Compound, Symmetry, System, Theory, Remark, Energy of substitution [eV]
trigonal Nb₂C, P3̄m1, "Fe_Nb, 1 in every 18 substituted", SCAN+rVV10, doubtful: it includes the strain energy of another functional's geometry, 2.3
enargite Cu₃AsS₄, -, "N_S (site 2 of 3), 1 in every 16 substituted", PET-OMAD-S (machine-learned potential), -, 1.7
wolframite InNbO₄, -, "Mo_Nb, 1 in every 4 substituted", r2SCAN+D3(BJ)-ATM, -, 3.4
Sr2Zn4AlSn3, C222, "Ga substituting for Zn (site 2 of 3), 1 in 12", r2SCAN+rVV10, -, 0.2
orthorhombic MoCS, Cmc2₁, "P_S, 1 in every 12 substituted", OFR2, doubtful: it includes the strain energy of another functional's geometry, -0.3
wurtzite-stannite Cu₂CdSiS₄, -, "Na_Cd, 1 in every 4 substituted", r²SCAN, -, -0.5
monoclinic Y₃Cu₈Ga, Cm, "Ag_Cu (site 2 of 4), 1 in every 24 substituted", BEEF-vdW, doubtful: it includes the strain energy of another functional's geometry, 0.3
orthorhombic Ga₂SSe₂, Imm2, "Te_Se, 1 in every 18 substituted", LDA, doubtful: it includes the strain energy of another functional's geometry, 0.6